DFT results

With r²SCAN+rVV10 with HSE06 band edges, we obtain for 1L-BiOCl/1L-SnSe (remark: unreliable, as it has next to no gap) a CBO (BiOCl − SnSe) of -1.48 eV. Calculations on Ti2GaC(0001)/MgTe(11-20) with r²SCAN+rVV10 with HSE06 band edges (remark: this method failed a lab check: a barrier's change between two metals on one substrate) yield an n-type barrier height of 0.896 eV and a p-type barrier height of 2.22 eV. With r2SCAN meta-GGA, we obtain for Ca on Si(110) an interface energy of -0.849 J/m2. Calculations on the trigonal La2O3(0001)/MgSb2O6(001) interface with r²SCAN+rVV10 with HSE06 band edges yield a VBO (La2O3 − MgSb2O6) of 0.460 eV and a CBO (La2O3 − MgSb2O6) of 2.46 eV. Calculations on the PdIn–InGaP2(001) interface with r²SCAN with HSE06 band edges (remark: this method failed a lab check: a barrier's change between two contacts on one III–V crystal; this method failed a lab check: a barrier's change between two nitrides or other such compounds on Si or Ge) yield an n-type barrier height of 1.00 eV and a p-type barrier height of 0.730 eV. With r²SCAN+rVV10, we obtain for ThOSe(001) grown on CaSe(100) an ideal work of separation (W_sep) of 0.905 J/m2, a shortest nearest-neighbor distance across the interface of 2.80 Å and a dipole potential step across the interface of 1.34 eV. Calculations on Bi2S3(100) grown on GdGaO3(001) with r²SCAN+rVV10 yield an ideal work of separation (W_sep) of 0.821 J/m2, a shortest nearest-neighbor distance across the interface of 2.44 Å and a dipole potential step across the interface of -0.0713 eV. With r²SCAN+rVV10, we obtain for a Ni(001) coating on Sr-terminated SrHfO3(010) (remark: this method failed a lab check: a work of adhesion's change between two substrates) a separation work of 1.36 J/m2, a min(W_sep, 2γ_metal) of 1.36 J/m2 and a contact angle θ of 122 °. With r2SCAN meta-GGA, we obtain for trigonal Sc2CoCuSn2 intermetallic (space group #156) a V/N of 18.9 A^3/atom. With r²SCAN+rVV10, we obtain for 1L-W0.25Mo0.75Se2/1L-HfSSe an interfacial binding energy (E_b) of 15.7 meV/Å², an interlayer distance d of 3.52 Å and an interlayer dipole step of -0.0533 eV. Calculations on wurtzite-derived Zn2PN3 with r2SCAN meta-GGA yield an E_f of -0.55 eV per atom. With r²SCAN+rVV10, we obtain for Al(110) grown on CaP(10-10) (remark: this method failed a lab check: work of separation) an ideal work of separation (W_sep) of 1.67 J/m2. Calculations on the cubic CdSe(110)/Dy2O3(110) interface with r²SCAN+rVV10 with HSE06 band edges (remark: 4f levels left out) yield a VBO (CdSe − Dy2O3) of 1.10 eV and a CBO (CdSe − Dy2O3) of -3.00 eV. With r²SCAN+rVV10, we obtain for cubic C(100) grown on RbCl(100) a shortest nearest-neighbor distance across the interface of 3.16 Å. Calculations on Fm-3m PbS(110) on Ia-3 Y2O3(110) with r²SCAN+rVV10 yield an ideal work of separation (W_sep) of 0.794 J/m2, a shortest nearest-neighbor distance across the interface of 2.27 Å and a dipole potential step across the interface of 0.981 eV. With r²SCAN+rVV10, we obtain for Pmmn Ag3Sn(100) on Pbcm CaNb2O4(010) a shortest nearest-neighbor distance across the interface of 3.13 Å and a dipole potential step across the interface of 2.24 eV.